DFT results

Within DFT (r2SCAN), a neutral Vac_C center in tetragonal C4Sc3 (P4/mnc) (4e site (0, 0, 0.46), under C-rich conditions) is found to have an unrelaxed formation energy E_f of 1.34 eV and a ΔM_net of 0.0 μ_B.

Within DFT (r2SCAN), a neutral Vac_Se center in cubic BiRhSe (P213) (in the selenium-rich limit) is found to have an unrelaxed formation energy E_f of 3.39 eV and a ΔM_net of 0.0 μ_B.

A neutral Vac_O center in cubic Lu2O3 (Ia-3) (in the oxygen-rich limit) was studied in DFT (r2SCAN), where its unrelaxed formation energy E_f equals 7.06 eV and its ΔM_net equals 0.0 μ_B.

A neutral Vac_Mo center in tetragonal Mo2Ni9Zn (P4/mmm) (in the molybdenum-rich limit) was studied in DFT (r2SCAN), where its unrelaxed formation energy E_f equals 0.26 eV.